DFT results

According to r2SCAN meta-GGA, hexagonal Ba4SrGaAl5 (#187) has a plasma frequency of 1.89 eV, an rms Fermi velocity ⟨v_F²⟩^(1/2) of 3.03 ×10⁵ m/s, a product of resistivity and mean free path of 47.2 ×10⁻¹⁶ Ω m², a smallest principal plasma frequency of 1.30 eV, a maximum Drude plasma frequency of 2.13 eV and a resistivity × MFP along the best axis of 40.7 ×10⁻¹⁶ Ω m².
At the r2SCAN meta-GGA level, 211 MAX phase Ta2AlC shows a plasma frequency of 5.01 eV, an rms Fermi velocity ⟨v_F²⟩^(1/2) of 6.67 ×10⁵ m/s, a product of resistivity and mean free path of 13.9 ×10⁻¹⁶ Ω m², a smallest principal plasma frequency of 2.45 eV, a maximum Drude plasma frequency of 5.89 eV and a resistivity × MFP along the best axis of 10.3 ×10⁻¹⁶ Ω m².
According to r2SCAN meta-GGA, tetragonal La2NiPd4As3 (#115) has a plasma frequency of 2.61 eV, an rms Fermi velocity ⟨v_F²⟩^(1/2) of 3.13 ×10⁵ m/s, a product of resistivity and mean free path of 25.6 ×10⁻¹⁶ Ω m², a smallest principal plasma frequency of 1.47 eV, a maximum Drude plasma frequency of 3.02 eV and a resistivity × MFP along the best axis of 19.4 ×10⁻¹⁶ Ω m².
At the r2SCAN meta-GGA level, hexagonal YCuAu (#187) shows a plasma frequency of 5.41 eV, an rms Fermi velocity ⟨v_F²⟩^(1/2) of 6.64 ×10⁵ m/s, a product of resistivity and mean free path of 11.8 ×10⁻¹⁶ Ω m², a smallest principal plasma frequency of 4.32 eV, a maximum Drude plasma frequency of 5.87 eV and a resistivity × MFP along the best axis of 10.3 ×10⁻¹⁶ Ω m².
According to r2SCAN meta-GGA, orthorhombic MgAg7Zn2Sb2 (#65) has a plasma frequency of 5.15 eV, an rms Fermi velocity ⟨v_F²⟩^(1/2) of 8.23 ×10⁵ m/s, a product of resistivity and mean free path of 16.0 ×10⁻¹⁶ Ω m², a smallest principal plasma frequency of 4.71 eV, a maximum Drude plasma frequency of 5.57 eV and a resistivity × MFP along the best axis of 13.9 ×10⁻¹⁶ Ω m².
At the r2SCAN meta-GGA level, tetragonal BaFeAgP (#129) shows a plasma frequency of 2.24 eV, an rms Fermi velocity ⟨v_F²⟩^(1/2) of 3.54 ×10⁵ m/s, a product of resistivity and mean free path of 39.3 ×10⁻¹⁶ Ω m², a smallest principal plasma frequency of 1.46 eV, a maximum Drude plasma frequency of 2.54 eV and a resistivity × MFP along the best axis of 32.7 ×10⁻¹⁶ Ω m².
According to r2SCAN meta-GGA, monoclinic Sr2Pd2Ga3 (#12) has a plasma frequency of 3.89 eV, an rms Fermi velocity ⟨v_F²⟩^(1/2) of 5.68 ×10⁵ m/s, a product of resistivity and mean free path of 20.2 ×10⁻¹⁶ Ω m², a smallest principal plasma frequency of 3.17 eV, a maximum Drude plasma frequency of 4.71 eV and a resistivity × MFP along the best axis of 15.3 ×10⁻¹⁶ Ω m².
According to r2SCAN meta-GGA, rhombohedral SrMg2Au2Zn2 (#166) has a plasma frequency of 5.81 eV, an rms Fermi velocity ⟨v_F²⟩^(1/2) of 8.04 ×10⁵ m/s, a product of resistivity and mean free path of 12.8 ×10⁻¹⁶ Ω m², a smallest principal plasma frequency of 3.91 eV, a maximum Drude plasma frequency of 6.55 eV and a resistivity × MFP along the best axis of 10.4 ×10⁻¹⁶ Ω m².
At the r2SCAN+rVV10 level, monoclinic Bi3TeSe6 (#11) shows a plasma frequency of 1.80 eV, an rms Fermi velocity ⟨v_F²⟩^(1/2) of 8.64 ×10⁵ m/s, a product of resistivity and mean free path of 134 ×10⁻¹⁶ Ω m², a smallest principal plasma frequency of 0.16 eV, a maximum Drude plasma frequency of 3.10 eV and a resistivity × MFP along the best axis of 45.3 ×10⁻¹⁶ Ω m².
At the r2SCAN meta-GGA level, orthorhombic YRu2Ga3 (#63) shows a plasma frequency of 3.70 eV, an rms Fermi velocity ⟨v_F²⟩^(1/2) of 4.06 ×10⁵ m/s, a product of resistivity and mean free path of 15.9 ×10⁻¹⁶ Ω m², a smallest principal plasma frequency of 3.06 eV, a maximum Drude plasma frequency of 4.33 eV and a resistivity × MFP along the best axis of 11.4 ×10⁻¹⁶ Ω m².
According to r2SCAN meta-GGA, hexagonal LaCuSi (#194) has a plasma frequency of 2.35 eV, an rms Fermi velocity ⟨v_F²⟩^(1/2) of 4.01 ×10⁵ m/s, a product of resistivity and mean free path of 39.8 ×10⁻¹⁶ Ω m², a smallest principal plasma frequency of 1.28 eV, a maximum Drude plasma frequency of 2.74 eV and a resistivity × MFP along the best axis of 31.3 ×10⁻¹⁶ Ω m².
At the r2SCAN meta-GGA level, MgCrPd14 (P4/mmm) shows a plasma frequency of 4.50 eV, an rms Fermi velocity ⟨v_F²⟩^(1/2) of 2.94 ×10⁵ m/s, a product of resistivity and mean free path of 8.66 ×10⁻¹⁶ Ω m², a smallest principal plasma frequency of 4.14 eV, a maximum Drude plasma frequency of 4.66 eV and a resistivity × MFP along the best axis of 8.25 ×10⁻¹⁶ Ω m².